Calculated properties

We ran r²SCAN on an O atom (bonded to 3 In and 1 Zn; 3.91 Å from the defect) at an O vacancy (charge +2; the missing O was bonded to 1 In and 3 Zn; nearest metals Zn at 1.9 Å, Zn at 2.3 Å, Zn at 2.4 Å, In at 2.5 Å and In at 3.3 Å) in amorphous indium-zinc oxide (2:1 In:Zn) (remark: such values missed their lab check; a learned potential made the glass) and found that its ¹⁷O quadrupolar coupling constant C_Q is -2.18 MHz and its electric-field-gradient (EFG) asymmetry η is 0.47.
When an O atom (bonded to 3 In and 1 Zn; 3.20 Å from the defect) at an O vacancy (charge 0; the missing O was bonded to 2 In and 2 Zn; nearest metals Zn at 1.5 Å, In at 1.9 Å, In at 2.0 Å, Zn at 2.9 Å and Zn at 3.5 Å) in amorphous multicomponent oxide with In, Ga and Zn cations in a mole ratio of 5:1:3 is calculated with r²SCAN (remark: such values missed their lab check; a learned potential made the glass; the structure isn't a minimum in HSE06), the ¹⁷O quadrupolar coupling constant C_Q is -2.05 MHz and the electric-field-gradient (EFG) asymmetry η is 0.40.
When an O atom (bonded to 3 Ga; 3.24 Å from the defect) at an O vacancy holding one H (charge -1; as H on metal; the missing O was bonded to 1 In and 2 Ga; nearest metals Ga at 1.7 Å, In at 1.8 Å, Ga at 2.2 Å, Ga at 3.2 Å and Ga at 3.3 Å) in amorphous indium-gallium oxide (1:5 In:Ga) is calculated with HSE06 on r2SCAN geometries (remark: such values missed their lab check; a learned potential made the glass; metals trap two of the electrons, and in HSE06 such forms are almost never as stable as charge +1), the ¹⁷O quadrupolar coupling constant C_Q is 5.01 MHz.
We ran r²SCAN on an O atom (bonded to 1 In, 1 Ga and 1 Zn at 1.80 to 2.08 Å) in amorphous multicomponent oxide with In, Ga and Zn cations in a mole ratio of 5:1:6 (melt-quench model no. 5, without defects) (remark: such values missed their lab check; a learned potential made the glass) and found that its ¹⁷O quadrupolar coupling constant C_Q is 4.61 MHz and its electric-field-gradient (EFG) asymmetry η is 0.28.
When an O atom (bonded to 1 Ga and 3 Zn at 1.88 to 2.02 Å) in amorphous gallium-zinc oxide (1:2 Ga:Zn) (melt-quench model no. 6, without defects) is calculated with HSE06 on r2SCAN geometries (remark: such values missed their lab check; a learned potential made the glass), the ¹⁷O quadrupolar coupling constant C_Q is 2.15 MHz.
We ran LAK on r2SCAN geometries on an O atom (bonded to 2 In and 2 Zn; 2.93 Å from the defect) at interstitial H (charge +1; as a hydroxyl; nearest metals Zn at 2.4 Å, In at 2.5 Å, Zn at 2.5 Å, In at 2.6 Å and Zn at 2.7 Å) in amorphous multicomponent oxide with In, Ga and Zn cations in a mole ratio of 1:1:4 (remark: such values missed their lab check; a learned potential made the glass; includes a lasting rearrangement of the glass) and found that its ¹⁷O quadrupolar coupling constant C_Q is -2.74 MHz.
When an O atom (bonded to 2 In and 2 Ga; 2.69 Å from the defect) at interstitial H (charge -1; as H on metal; nearest metals Ga at 1.5 Å, Ga at 2.5 Å, Ga at 2.7 Å, In at 2.9 Å and In at 3.2 Å) in amorphous multicomponent oxide with In, Ga and Zn cations in a mole ratio of 2:3:1 is calculated with r²SCAN (remark: such values missed their lab check; a learned potential made the glass; usually not the lowest form at this charge), the ¹⁷O quadrupolar coupling constant C_Q is 3.69 MHz and the electric-field-gradient (EFG) asymmetry η is 0.59.
We ran HSE06 on r2SCAN geometries on an O atom (bonded to 2 Ga and 1 Zn; 2.60 Å from the defect) at an O vacancy holding two H (charge 0; as two H on metals; the missing O was bonded to 2 In and 2 Zn; nearest metals In at 2.2 Å, In at 2.2 Å, Zn at 2.4 Å, Zn at 3.1 Å and Zn at 3.1 Å) in amorphous multicomponent oxide with In, Ga and Zn cations in a mole ratio of 2:1:3 (remark: such values missed their lab check; a learned potential made the glass) and found that its ¹⁷O quadrupolar coupling constant C_Q is 6.25 MHz.
We ran HSE06 on r2SCAN geometries on an O atom (bonded to 1 In and 2 Ga at 1.82 to 2.11 Å) in amorphous In-Ga-Zn oxide (In:Ga:Zn = 2:1:1) (defect-free, quenched sample 8) (remark: such values missed their lab check; a learned potential made the glass) and found that its ¹⁷O quadrupolar coupling constant C_Q is 6.31 MHz.
When an O atom (bonded to 4 Zn; 2.75 Å from the defect) at interstitial H (charge -1; as a hydroxyl; nearest metals Zn at 2.3 Å, Zn at 2.4 Å, Zn at 2.6 Å, Ga at 2.6 Å and Zn at 2.6 Å) in amorphous gallium-zinc oxide (1:5 Ga:Zn) is calculated with HSE06 on r2SCAN geometries (remark: such values missed their lab check; a learned potential made the glass; metals trap two of the electrons, and in HSE06 such forms are almost never as stable as charge +1; includes a lasting rearrangement of the glass), the ¹⁷O quadrupolar coupling constant C_Q is -1.68 MHz.
When an O atom (bonded to 4 In; 3.19 Å from the defect) at an O vacancy (charge 0; the missing O was bonded to 2 In, 1 Ga and 1 Zn; nearest metals Ga at 1.4 Å, In at 2.0 Å, In at 2.2 Å, Zn at 2.6 Å and Ga at 3.2 Å) in amorphous multicomponent oxide with In, Ga and Zn cations in a mole ratio of 3:1:1 is calculated with LAK on r2SCAN geometries (remark: such values missed their lab check; a learned potential made the glass; it may ionize in a larger cell), the ¹⁷O quadrupolar coupling constant C_Q is -2.23 MHz.
We ran HSE06 on r2SCAN geometries on an O atom (bonded to 3 Ga; 2.99 Å from the defect) at an O vacancy holding one H (charge -1; as H on metal; the missing O was bonded to 3 Ga; nearest metals Ga at 1.5 Å, Ga at 1.5 Å, Ga at 1.8 Å, Ga at 3.3 Å and Ga at 3.5 Å) in amorphous gallium-zinc oxide (5:1 Ga:Zn) (remark: such values missed their lab check; a learned potential made the glass; metals trap two of the electrons) and found that its ¹⁷O quadrupolar coupling constant C_Q is 3.52 MHz.
When an O atom (bonded to 3 In and 1 Ga at 2.02 to 2.25 Å) in amorphous multicomponent oxide with In, Ga and Zn cations in a mole ratio of 3:2:1 (melt-quench model no. 4, without defects) is calculated with HSE06 on r2SCAN geometries (remark: such values missed their lab check; a learned potential made the glass), the ¹⁷O quadrupolar coupling constant C_Q is -2.36 MHz.
When an O atom (bonded to 3 In; 3.08 Å from the defect) at an O vacancy with one H 2.1 Å away (charge -1; as H on metal; the missing O was bonded to 3 In; the metals nearest to the vacant site are In at 1.7 Å, In at 1.8 Å, In at 2.2 Å, In at 3.6 Å and In at 3.9 Å) in amorphous indium-zinc oxide (5:1 In:Zn) is calculated with r²SCAN (remark: such values missed their lab check; a learned potential made the glass; the structure isn't a minimum in HSE06; metals trap two of the electrons, and in HSE06 such forms are almost never as stable as charge +1), the ¹⁷O quadrupolar coupling constant C_Q is 5.99 MHz and the electric-field-gradient (EFG) asymmetry η is 0.49.
When an O atom (bonded to 1 In, 2 Ga and 1 Zn; 3.11 Å from the defect) at an O vacancy holding one H (charge -1; as H on metal; the missing O was bonded to 1 In and 2 Ga; nearest metals Ga at 1.7 Å, Ga at 1.8 Å, In at 2.4 Å, Zn at 2.8 Å and Zn at 3.2 Å) in InGaZnO4 in the amorphous phase is calculated with HSE06 on r2SCAN geometries (remark: such values missed their lab check; a learned potential made the glass; metals trap two of the electrons, and in HSE06 such forms are almost never as stable as charge +1), the ¹⁷O quadrupolar coupling constant C_Q is 3.76 MHz.
When an O atom (bonded to 1 In and 2 Ga at 1.83 to 2.14 Å) (the lower in coupling of 2 such) in amorphous multicomponent oxide with In, Ga and Zn cations in a mole ratio of 1:2:1 (melt-quench model no. 6, without defects) is calculated with HSE06 on r2SCAN geometries (remark: such values missed their lab check; a learned potential made the glass; the sign means little, as η is near 1), the ¹⁷O quadrupolar coupling constant C_Q is -4.80 MHz.
We ran LAK on r2SCAN geometries on an O atom (of a hydroxyl; neighbours Ga at 1.95 Å (which has 4 O), In at 2.33 Å (6 O), In at 2.34 Å (6 O); H at 0.978 Å; 0.98 Å from the defect) at an O vacancy holding two H (charge +2; as one H on metal and a hydroxyl; the missing O was bonded to 4 In; nearest metals In at 2.1 Å, In at 2.2 Å, In at 2.5 Å, In at 2.6 Å and Ga at 3.6 Å) in amorphous indium-gallium oxide (2:1 In:Ga) (remark: such values missed their lab check; a learned potential made the glass) and found that its ¹⁷O quadrupolar coupling constant C_Q is -5.60 MHz and its electric-field-gradient (EFG) asymmetry η is 0.51.
When an O atom (bonded to 1 In, 1 Ga and 1 Zn; 3.40 Å from the defect) at an O vacancy (charge 0; the missing O was bonded to 1 In and 2 Ga; nearest metals Ga at 1.3 Å, In at 1.9 Å, Ga at 2.0 Å, Zn at 3.3 Å and Ga at 3.4 Å) in amorphous In-Ga-Zn oxide (In:Ga:Zn = 1:4:1) is calculated with r²SCAN (remark: such values missed their lab check; a learned potential made the glass), the ¹⁷O quadrupolar coupling constant C_Q is 5.25 MHz and the electric-field-gradient (EFG) asymmetry η is 0.83.
We ran LAK on r2SCAN geometries on an O atom (bonded to 3 Ga; 3.36 Å from the defect) at interstitial H (charge -1; as a hydroxyl; nearest metals Ga at 2.5 Å, Ga at 2.5 Å, Ga at 2.7 Å, Ga at 3.2 Å and Ga at 3.2 Å) in amorphous Ga2O3 (remark: such values missed their lab check; a learned potential made the glass; metals trap two of the electrons) and found that its ¹⁷O quadrupolar coupling constant C_Q is 5.85 MHz.
We ran HSE06 on r2SCAN geometries on an O atom (bonded to 2 In, 1 Ga and 1 Zn at 1.82 to 2.53 Å) in amorphous In-Ga-Zn oxide (In:Ga:Zn = 2:1:2) (defect-free, quenched sample 5) (remark: such values missed their lab check; a learned potential made the glass) and found that its ¹⁷O quadrupolar coupling constant C_Q is 2.99 MHz.
When an O atom (bonded to 3 In at 2.05 to 2.21 Å) in In2O3 in the amorphous phase (melt-quench model no. 7, without defects) is calculated with HSE06 on r2SCAN geometries (remark: such values missed their lab check; a learned potential made the glass), the ¹⁷O quadrupolar coupling constant C_Q is -5.48 MHz.
When an O atom (bonded to 2 Ga and 2 Zn at 1.87 to 2.37 Å) in amorphous gallium-zinc oxide (2:1 Ga:Zn) (melt-quench model no. 8, without defects) is calculated with HSE06 on r2SCAN geometries (remark: such values missed their lab check; a learned potential made the glass), the ¹⁷O quadrupolar coupling constant C_Q is 4.18 MHz.
When an O atom (of a hydroxyl; neighbours Zn at 1.97 Å (which has 4 O), Zn at 2.00 Å (4 O), Zn at 2.05 Å (4 O); H at 1.017 Å; 1.02 Å from the defect) at two interstitial H from a split H2 (charge 0; as one H on metal and a hydroxyl; the metals nearest to either H are Zn at 1.6 Å, Zn at 2.3 Å, Zn at 2.4 Å, Zn at 2.4 Å and Zn at 2.6 Å) in amorphous In-Zn oxide (In:Zn = 1:3) is calculated with LAK on r2SCAN geometries (remark: such values missed their lab check; a learned potential made the glass), the ¹⁷O quadrupolar coupling constant C_Q is -3.28 MHz and the electric-field-gradient (EFG) asymmetry η is 0.36.
We ran HSE06 on r2SCAN geometries on an O atom (bonded to 1 In, 1 Ga and 1 Zn; 3.18 Å from the defect) at an O vacancy holding two H (charge +2; as one H on metal and a hydroxyl; the missing O was bonded to 1 Ga and 2 Zn; nearest metals Ga at 1.9 Å, Zn at 2.0 Å, Zn at 2.5 Å, Ga at 3.3 Å and Zn at 3.4 Å) in amorphous In-Ga-Zn oxide (In:Ga:Zn = 1:1:2) (remark: such values missed their lab check; a learned potential made the glass) and found that its ¹⁷O quadrupolar coupling constant C_Q is 6.11 MHz.